Simulation summary

gallium antimonide (GaSb) (F4̄3m), gallium recoil atom, bonded to 4 Sb, 144-atom cell at 0 K, kicked about 3° off [-1-1-1], 68° from pointing at a bonded neighbour, on a line that passes 2.3 Å from the Sb atom 4.5 Å ahead, one trajectory after a recoil of 6.31 eV
functional: HSE06 on r²SCAN geometries
remark: not checked against measurements
maximum potential energy along the trajectory relative to the perfect crystal: 5.91 eV

IGZO (InGaZnO₄), oxygen recoil atom, layered, Ga/Zn-ordered structure, axes b < a < c, bonded to 1 Ga and 3 In, 182-atom cell at 0 K, kicked about 3° off [010], 43° from pointing at a bonded neighbour, on a line that passes 0.2 Å from the O atom 3.3 Å ahead, one trajectory after a recoil of 15.7 eV
functional: r²SCAN molecular dynamics
remark: may be off, as a trajectory didn't conserve energy well; may depend on the k-points and the cell's size
excess potential energy over the defect-free crystal at t = 312.19 fs: 9.30 eV

antimony tritelluride (Sb₂Te₃), tellurium recoil atom, tetradymite structure, bonded to 3 Sb, 140-atom cell at 0 K, at r2SCAN+rVV10's lattice, kicked along [0.68 -1 0.32 0.05], 28° from pointing at a bonded neighbour, on a line that passes 1.2 Å from the Te atom 4.1 Å ahead, one trajectory after a recoil of 18.8 eV
functional: HSE06 on r²SCAN geometries
remark: not checked against measurements
maximum potential energy along the trajectory relative to the perfect crystal: 11.46 eV

gallium(III) phosphide (GaP) (F4̄3m), phosphorus recoil atom, bonded to 4 Ga, 144-atom cell at 0 K, kicked along [-0.2 -1 -0.57], 29° from pointing at a bonded neighbour, on a line that passes 1.1 Å from the Ga atom 2.1 Å ahead, one trajectory after a recoil of 20.6 eV
functional: HSE06 on r²SCAN geometries
remark: not checked against measurements; may be off, as a trajectory didn't conserve energy well
maximum potential energy along the trajectory relative to the perfect crystal: 17.46 eV

SiO2, recoiling O atom, α-quartz structure, bonded to 2 Si, 180-atom cell at 0 K, kicked about 3° off [10-10], 28° from pointing at a bonded neighbour, on a line that passes 0.8 Å from the Si atom 1.4 Å ahead, one trajectory after a recoil of 35.7 eV
functional: HSE06 on r²SCAN geometries
remark: not checked against measurements
maximum potential energy along the trajectory relative to the perfect crystal: 26.66 eV

molybdenum(IV) sulfide (MoS₂), molybdenum recoil atom, 2H polytype, bonded to 6 S, 150-atom cell at 0 K, at r2SCAN+rVV10's lattice, kicked about 3° off [-1010], 38° from pointing at a bonded neighbour, on a line that passes 1.5 Å from the S atom 1.9 Å ahead, one trajectory after a recoil of 42.8 eV
functional: PBEsol on r²SCAN geometries
remark: not checked against measurements
maximum potential energy along the trajectory relative to the perfect crystal: 31.76 eV

GaInAs₂, indium recoil atom, CuAu-ordered zinc blende structure, bonded to 4 As, 144-atom cell at 0 K, kicked along [-0.48 -0.73 1], 14° from pointing at a bonded neighbour, on a line that passes 0.6 Å from the As atom 2.5 Å ahead, one trajectory after a recoil of 10.9 eV
functional: r²SCAN molecular dynamics
excess potential energy over the defect-free crystal at t = 841.11 fs: 7.02 eV

AlF3, recoiling Al atom, α-AlF3 structure, bonded to 6 F, 176-atom cell at 0 K, kicked along [0.3 0.7 -1 0.59], 9° from pointing at a bonded neighbour, on a line that passes 0.3 Å from the F atom 1.8 Å ahead, one trajectory after a recoil of 67.5 eV
functional: r²SCAN molecular dynamics
excess potential energy over the defect-free crystal at t = 36.02 fs: 34.48 eV
excess potential energy over the defect-free crystal at t = 53.93 fs: 42.75 eV
excess potential energy over the defect-free crystal at t = 82.53 fs: 45.51 eV
excess potential energy over the defect-free crystal at t = 120.96 fs: 36.34 eV
excess potential energy over the defect-free crystal at t = 179.78 fs: 33.73 eV
excess potential energy over the defect-free crystal at t = 271.32 fs: 24.48 eV

aluminum arsenide (AlAs) (F4̄3m), arsenic recoil atom, bonded to 4 Al, 144-atom cell at 0 K, kicked along [-0.08 -1 -0.75], 33° from pointing at a bonded neighbour, on a line that passes 0.6 Å from the As atom 4.0 Å ahead, one trajectory after a recoil of 46.9 eV
functional: PBEsol on r²SCAN geometries
remark: not checked against measurements
maximum potential energy along the trajectory relative to the perfect crystal: 28.70 eV

boron nitride (BN) (F4̄3m), nitrogen recoil atom, bonded to 4 B, 184-atom cell at 0 K, kicked about 3° off [-1-1-1], 3° from pointing at a bonded neighbour, on a line that passes 0.1 Å from the B atom 1.6 Å ahead, one trajectory after a recoil of 97.2 eV
functional: r²SCAN molecular dynamics
excess potential energy over the defect-free crystal at t = 2.48 fs: 41.16 eV
excess potential energy over the defect-free crystal at t = 3.53 fs: 41.01 eV
excess potential energy over the defect-free crystal at t = 5.2 fs: 20.87 eV
excess potential energy over the defect-free crystal at t = 7.71 fs: 28.46 eV
excess potential energy over the defect-free crystal at t = 11.39 fs: 29.13 eV
excess potential energy over the defect-free crystal at t = 17.09 fs: 38.94 eV

magnesia (MgO) (Fm3̄m), oxygen recoil atom, bonded to 6 Mg, 184-atom cell at 0 K, kicked along [0.63 1 -0.58], 40° from pointing at a bonded neighbour, on a line that passes 0.9 Å from the Mg atom 3.5 Å ahead, one trajectory after a recoil of 81 eV
functional: r²SCAN molecular dynamics
excess potential energy over the defect-free crystal at t = 2.52 fs: 4.22 eV
excess potential energy over the defect-free crystal at t = 3.62 fs: 8.58 eV
excess potential energy over the defect-free crystal at t = 5.5 fs: 15.33 eV
excess potential energy over the defect-free crystal at t = 8.3 fs: 19.73 eV
excess potential energy over the defect-free crystal at t = 12.49 fs: 20.87 eV
excess potential energy over the defect-free crystal at t = 18.54 fs: 35.19 eV

Si3N4, recoiling Si atom, β-Si3N4 structure, bonded to 4 N, 182-atom cell at 0 K, kicked about 3° off [0001], 31° from pointing at a bonded neighbour, on a line that passes 0.1 Å from the Si atom 2.9 Å ahead, one trajectory after a recoil of 106 eV
functional: r²SCAN molecular dynamics
excess potential energy over the defect-free crystal at t = 412.98 fs: 33.12 eV

WSe2, recoiling W atom, 2H polytype, bonded to 6 Se, 150-atom cell at 0 K, at r2SCAN+rVV10's lattice, kicked about 3° off the line of one of its bonds, away from that neighbour, 42° from pointing at a bonded neighbour, 47° from the c axis, on a line that passes 1.4 Å from the Se atom 3.9 Å ahead, one trajectory after a recoil of 24.8 eV
functional: r²SCAN
remark: not checked against measurements
maximum potential energy along the trajectory relative to the perfect crystal: 19.90 eV